Compound  Symmetry  System  Theory  Remark  Result
CH3(ads) on (Al,Co)-terminated CoAl(110) with Al(CH3)(ads) already present at 7.7 nm⁻²  -  in-plane cell area 0.91 nm²  optB88-vdW//rev-vdW-DF2  the same calculation in rev-vdW-DF2 missed its lab check on clean surfaces  adsorption energy (negative if bound) -0.62 eV; change in adsorption energy from the clean surface (positive if weaker) 1.56 eV
a shorted capacitor of polar (Pca21) HfO2 (001) between RuAl(110) electrodes  -  8 cation planes thick, CsCl-type RuAl strained to fit the film, abrupt single-domain model, polarization counted from cubic fluorite  LDA on r²SCAN+rVV10 geometries  not checked against measurements  out-of-plane electric field in the film (negative if it opposes the polarization) 3.6 MV/cm
amorphous Ta2O5 with 4.7 OH per nm²  -  Ta atom (in Cl3Ta; bonded to 3 Cl, and to 3 O of the surface) of the adsorbed product of the step O-H* + O-TaCl4* → (O)2TaCl3* + HCl (earlier: TaCl5 binds at O-H and loses Cl as HCl), coverage 0.79 per nm²  HSE06 ΔSCF on r²SCAN+rVV10 geometries  its lab check passed, but had no case like this; one small patch, and a learned potential made the glass; the surface is metastable, as it has a lower form; the product may have lower forms; less sure for a transition metal in a compound  core-level Ta 4f7/2 binding-energy shift (relative to the substrate's own line) -0.49 eV
glassy Y2O3  -  one He atom, static, min.-energy site, 1 cell, d(center–nearest atom) = 2.25 Å in pristine glass, min. contact d(He···Y) = 2.32 Å  r²SCAN+rVV10  a learned potential made the glass  harmonic wavenumber of the guest with the glass held still (highest mode) 500 cm-1; harmonic wavenumber of the guest with the glass held still (2nd highest mode) 280 cm-1; harmonic wavenumber of the guest with the glass held still (3rd highest mode) 200 cm-1
Si(111), with one OH on each top Si atom  -  ordered monolayer of the aminosilane C16H37NSi (O-H* + R-SiMe2(NMe2) → O-SiMe2R* + HNMe2, R = dodecyl), 2.23 × 10¹⁴ molecules/cm², 2 per cell  rev-vdW-DF2  this kind of calculation missed its lab check  monolayer thickness (from the uncoated surface's top atom to the molecules', not counting H) 8.9 Å
shorted Hf0.5Zr0.5O2-based FeCAP (Pca21 phase, (111) orientation) with Pt(111) electrodes  -  6 cation planes thick, ordered alloy, fcc Pt strained to fit the film, abrupt single-domain model, polarization counted from cubic fluorite, with Nb in place of all the outermost cations and 1/2 O added for each outermost cation at its top interface, polarized away from the top interface  r²SCAN+rVV10  not checked against measurements; an electrode reconstructed  out-of-plane electric field in the film (negative if it opposes the polarization) 3.3 MV/cm
layered hexagonal AlN (layers constrained to be planar) with 25% of all cations replaced by Y, exclusively in alternate basal planes  -  supercell of Al36Y12N48, σ_ij = 0 for all components  r²SCAN+rVV10  -  volume per cation site 23.54 Å³; c/a ratio 1.199
amorphous InGaZnO4 surface carrying 6.9 × 10¹⁴ OH/cm²  -  band of the O-H stretch of weakly hydrogen-bonded OH bonded to Ga and In (one mode per cell) at the reacting site after the step O-SiH2(NEt2)* + H2O → O-SiH2(OH)* + HNEt2 (earlier: SiH2(NEt2)2 binds at O-H and loses NEt2 as HNEt2), in-plane cell area of 1.2 nm²  r²SCAN+rVV10  such values missed their lab check in r2SCAN+rVV10; one small patch, and a learned potential made the glass; the product may have lower forms; rough for a hydrogen-bonded group  anharmonic wavenumber (Morse estimate) 3497 cm-1
initially unpassivated rhodium (111) surface with fluorine adsorbed to an areal density of 5.4 atoms/nm²  -  surface area of 0.75 nm² per cell  r²SCAN+rVV10  r2SCAN+rVV10's magnetism here may be an artefact  mean Bader charge before the modification (surface Rh bonded to 1 F of the added atoms) -0.05 e; mean Bader charge after the modification (surface Rh bonded to 1 F of the added atoms) 0.20 e; mean length of the intact back bonds to Rh before the modification (surface Rh bonded to 1 F of the added atoms) 2.668 Å; mean length of the intact back bonds to Rh after the modification (surface Rh bonded to 1 F of the added atoms) 2.668 Å
SiMe3(NMe2) adsorbed on α-cristobalite SiO2(101) with 4.9 OCH3 per nm²  -  associative (non-dissociative) adsorption at 0.61 nm⁻²  HSE06-D3//r²SCAN+rVV10  not checked against measurements; at best metastable, as a reacted form is lower in r2SCAN+rVV10  adsorption energy (negative if bound) -0.49 eV
La at an Ru site in a-Ru70Ta30  -  arithmetic mean over sites  PBEsol on r²SCAN geometries  not checked against measurements; a learned potential made the glass  substitution energy (against bulk La and bulk Ru) 1.79 eV
gaseous TaCl3(OH)  -  name: trichloro(hydroxo)tantalum  binary-encounter-Bethe (BEB) theory on G0W0 levels//ωB97X-D3(BJ)  not checked against measurements  peak total electron-impact ionization cross section 17.0 Å²; electron energy at the peak of the ionization cross section 71 eV
iridium  Fm-3m  solute element Mo at the (111)-oriented free surface, Mo substituting for a mid-terrace surface Ir atom on unreconstructed vicinal (332), close-packed B-type steps (triangular microfacet), terrace width 12.5 Å, one Mo per 8.1 Å of step  r²SCAN+rVV10 on rescaled PBEsol geometries  -  magnetic moment of Mo 0.0 μB
(2×1) Ge(100) with H on every dimer atom, one each  -  etch step (*Ge)2(*GeH)GeCl + Cl(g) → (*Ge)2GeCl2 + *GeH• (Cl• breaking the Ge-Ge dimer bond), surface area of 1.28 nm² per cell  RPBE//r²SCAN+rVV10  r2SCAN+rVV10 missed its lab check on barriers; a barrierless path may exist; a lower path may exist; its electronic state is in doubt; semilocal DFT tends to lower or remove radicals' barriers; the etchant has already bound at the start; the saddle covers only part of the step; the saddle may be that of another motion  reverse barrier 0.14 eV
amorphous 3:1:1 indium-gallium-zinc oxide  -  Zn atom (bonded to 3 O at 1.88 to 1.94 Å), non-defective cell, melt-quench realization 5  LAK on r²SCAN geometries  such values missed their lab check; a learned potential made the glass  quadrupole coupling C_Q of ⁶⁷Zn 49.2 MHz
SiO2 on pseudomorphic Si0.75Ge0.25(110) with the in-plane lattice constant of Si  -  Si dangling bond (backed by three Si, a centre of the Pb family) near the interface, 0.7 Å into the Si0.75Ge0.25 from interface 2, total charge 0, reaction: Si-H + H2O → Si-OH + H2  r2SCAN  one path at one site in one model; the bonds that change differ from those named; not checked against measurements  energy of the transition state relative to the neutral passivated site alone and H2O in the gas 1.72 eV